First-principles data

At the rev-vdW-DF2 level, solid Cu(C8H13N2)2 (C8H13N2 has SMILES CN=C(C)C=C1CCC[N-]1) (molecular crystal, space group Pbca, 8 formula units per primitive cell, an ordered model of a disordered crystal) shows a mean Cu-N bond length of 1.962 angstrom, a shortest intermolecular hydrogen–hydrogen contact distance of 2.07 angstrom, a shortest C···H contact between neighbouring molecules of 2.71 angstrom, a shortest intermolecular carbon–carbon contact distance of 3.29 angstrom and a shortest Cu···C contact between neighbouring molecules of 3.81 angstrom.